DFT results

At the r²SCAN level, an O vacancy holding one H (charge -1; with two electrons trapped on metals) in amorphous InGaZnO4 (cooled at 270 K/ps) (remark: not checked against measurements; a learned potential made the glass; with the core hole its sign may differ; most sites may ionize in a larger cell; some sites aren't minima in HSE06; some sites include a lasting rearrangement of the glass; most sites are probably less stable than at charge +1) shows a spread (1σ) of the initial-state O 1s BE shift among 26 sites, each the average over O atoms within 4 Å of the defect, relative to the same atoms in the defect-free structure of 0.12 eV. At the r²SCAN level, interstitial H (charge -1) in amorphous In-Ga-Zn-O (In:Ga:Zn = 1:3:6) (remark: not checked against measurements; a learned potential made the glass; with the core hole its sign may differ; some sites include a lasting rearrangement of the glass; most sites probably have a lower form) shows a spread (1σ) of the initial-state O 1s BE shift among 32 sites, each the average over O atoms within 4 Å of the defect, relative to the same atoms in the defect-free structure of 0.10 eV. According to r²SCAN, an O vacancy holding one H (charge -1; with two electrons trapped on metals) in amorphous In-Ga oxide (In:Ga = 2:1) (remark: not checked against measurements; a learned potential made the glass; with the core hole its sign may differ; most sites may ionize in a larger cell; some sites aren't minima in HSE06; some sites include a lasting rearrangement of the glass; most sites are probably less stable than at charge +1) has a spread (1σ) of the initial-state O 1s BE shift among 23 sites, each the average over O atoms within 4 Å of the defect, relative to the same atoms in the defect-free structure of 0.12 eV.